First-principles data

Crystal; Space group; Case; Method; Calculated energy band gap [eV]
InGa2AlAs4; P3m1; -; DFT (PBEsol); 0.21
Rb3Br2Cl; Cmcm; -; r²SCAN+D3(BJ); 4.95
Au1 In1 Te4; C2/m; +3% biaxial strain in the (001) plane, other dimensions held; optB86b-vdW; 0.00
LiBiS2; R-3m; +1.5% biaxial strain in the (0001) plane; TASK; 2.32
Al1 Li1 O2; I-42d; -; DD-RSH-CAM; 9.53
Bi1 Sb1 Te5; Cm; -3% uniaxial strain along [010], other dimensions held; DD-r²SCANH; 0.65
Cd2 Se1 Te5 Zn4; P3m1; -; r2SCAN meta-GGA; 0.78
Cs1 F6 K1 Zr1; P312; -; HSE06 hybrid DFT; 8.88
LaAgMo2O8; I-4; +3% biaxial strain in the (001) plane, other dimensions held; DFT (PBEsol); 2.54
C3 S1 Se2 Y6; C2/m; -; HSE06 hybrid DFT; 0.40
ordered Ti₀.₅Zr₀.₅Zn; P4/mmm; -; HSE06 hybrid DFT; 0.00
Br4 Fr1 K3; Cmmm; on the lattice of FrK3Cl4; HSE06 hybrid DFT; 5.48
ordered Cs₀.₇₅Rb₁.₂₅Te; Pm; -; HSE06 hybrid DFT; 2.44
Ba2InTaO6; Fm-3m; -; mBJ; 5.50
Al2 Cu2 Ga1 Ni1 Ti3; Amm2; -; DFT (PBEsol); 0.00
Cl6 Pb1 Rb1 Sb1; P312; at 0.5 GPa; DFT-LDA; 2.79